Computed values

- KIBr [C2/m]: HSE calculated band gap 3.14 eV
- ZrCo<sub>2</sub>As<sub>2</sub> [I4/mmm]: r²SCAN lattice constant a 3.838 Å, lattice constant c 9.866 Å, density 8.204 g/cm³, mean distance to the nearest neighbour 2.417 Å